First-principles data

crystal  space group  case  method  result
rhombohedral ordered Cd₀.₄Zn₀.₆O  R3m, no. 160  -  SevenNet-0 (machine-learned potential)  V/N 14.2 A^3/atom
monoclinic AlGa₂In₂P₅  Cm, no. 8  -  DFT (PBEsol)  direction-averaged hole mass mh (harmonic mean) 0.216 m_0
rhombohedral GeSSnTe  R3m, no. 160  (0001) plane strained biaxially by -3.6%, remaining dimensions unchanged  DFT (PBEsol)  minimum optical phonon frequency ω_min at the Γ point (imaginary modes negative) 83.77 cm-1
Ga5AlP3As3  Cm  -2% uniaxial strain along [100]  HSE06@PBE  calculated bandgap 1.79 eV